Calculations on FeRu3CoNi2 in Amm2 with PET-OMat-S (machine-learned potential) (remark: doubtful: the cell and its end members may not have kept one structure) yield an excess enthalpy over a mechanical mixture of Fmm2 Fe4CoNi2 and Fmm2 Ru4CoNi2 of 24.38 meV per atom.